Simulation summary

crystal; symmetry; case; functional; remark; result
Rh5Si3 (010) surface; Pbam; t_film = 15.2 Å; WC; doubtful: it includes the strain energy of another functional's geometry; surface energy 2.23 J/m2
Ga2Hg3V2Zn; Fmmm; -; PET-OMat-S (machine-learned potential); -; energy of formation 0.21 eV/atom
EuAgP; P63/mmc; Sb substituting for P, 1 in 8; PBEsol; -; "density of states within about 0.4 eV of the Fermi level 2.275 states/eV per atom; spin polarisation near the Fermi level 97.20 %; net spin moment of the cell 56 μB; largest spin moment on one atom 6.822 μB"
barium orthotitanate; P2_1/c; gadolinium atom occupying a titanium lattice site (GdTi), substituted fraction x = 1/4; SCAN0; -; "theoretical gap between filled and empty levels 2.980 eV; net spin moment of the cell 6 μB; largest spin moment on one atom 6.872 μB"
InLa2Pt2; P4/mbm; lead atom occupying an indium lattice site (PbIn), substituted fraction x = 1/6; PBEsol; -; substitution energy 0.03 eV
CN4Ti5; I4/mmm; -; PET-OMAD-S (machine-learned potential); -; volume 9.4 Å³/atom
CdCl2O2PbSr; Cm; bromine atom occupying a chlorine lattice site (BrCl) (next to 2 Cd and 2 Sr), substituted fraction x = 1/8; HSE06; -; "lattice constant a 12.29 Å; lattice constant b 3.917 Å; lattice constant c 7.578 Å; mean distance from the doped site to its 4 nearest neighbours 3.154 Å; change in volume per atom 1.190 %"
AlCo3Sc2; R-3m; neutral cobalt antisite on the aluminum site (CoAl), supercell of 24 atoms; HSE06; doubtful: the cells may be in different spin or electronic states, so their differences needn't come from the stated change; density of states within about 0.4 eV of the Fermi level 0.451 states/eV per atom
CoScZnZr; F-43m; -; PBEsol+DMFT; -; "largest lasting moment of a d shell in the paramagnet 0.395 μB; largest instantaneous moment of a d shell 1.514 μB"
CrNi7; Fm-3m; neutral chromium monovacancy (VCr), 32-atom simulation cell, Ni-rich chemical potentials; PBEsol; -; defect formation energy 1.26 eV
In5NiY3; -; (10-10)-oriented slab, approximately 13 Å thick, indexed in the ordered unit cell, with Ga on the outermost In sites; HISS; -; theoretical band gap 0.00 eV
HfSe4Ti; Imma; neutral selenium self-interstitial (Se_{i}), supercell of 24 atoms; r2SCAN+rVV10; doubtful: the moment doesn't fit the electron count, so bands are partly filled on this k-mesh; "net spin moment of the cell 2.222 μB; largest spin moment on one atom 0.612 μB"
MgCoAs; Pnma; (110) surface, 10.1 Å film; LDA; -; theoretical band gap 0.00 eV
NiAs-type CuSn; P6_3/mmc; magnesium atom occupying a tin lattice site (MgSn), substituted fraction x = 1/16; PBEsol; -; density of states within about 0.4 eV of the Fermi level 0.327 states/eV per atom
CdSeTe4Zn4 (100) surface; Imm2; t_film = 6.4 Å; PBEsol; -; theoretical smallest direct gap 1.716 eV
Ag2Pd (001) surface; Pnma; t_film = 4.5 Å; HSE06; -; theoretical band gap 0.00 eV
InNTi2 MAX phase; -; calcium atom occupying a titanium lattice site (CaTi), substituted fraction x = 1/16; PBEsol; -; "lattice constant a 3.095 Å; lattice constant c 13.90 Å; mean distance from the doped site to its 3 nearest neighbours 2.302 Å; change in volume per atom 2.885 %"
Sc5Si2Te; Fmmm; neutral Te-on-Sc antisite (9-fold site), 32-atom cell, from the pure elements; PBEsol; -; defect formation energy 0.47 eV
Pb3Se5Sn2; Immm; -; HSE06; -; "lattice constant a 4.319 Å; lattice constant b 6.115 Å; lattice constant c 21.62 Å; density 7.292 g/cm³; mean distance to the nearest neighbour 3.029 Å; shortest distance between two atoms 3.001 Å"
CoLa4Ni3O10; P-1; -; MACE-MPA-0 (machine-learned potential); -; "transverse speed of sound in a polycrystal 2.259 km/s; elastic Debye temperature 318.8 K"
AuBa2N2 (010) surface; C2/c; t_film = 6.4 Å; PBEsol; -; density of states within about 0.2 eV of the Fermi level 0.770 states/eV per atom
BrIO2Y2; P4mm; 2D sheet, 2-layer; HSE06+D3; -; mean electron mass 5.52 m_e
Ag3Zn4Al2; C2/m; neutral Ag vacancy (next to 2 Ag, 3 Al and 7 Zn), 36-atom cell, from the pure elements; r2SCAN+D4; -; defect formation energy 0.57 eV
Ga2Li10S7Se; Cm; near configuration; PET-MAD-S 1.6+D3(BJ) (machine-learned potential); -; interaction energy of the pair (negative for attraction) -0.004 eV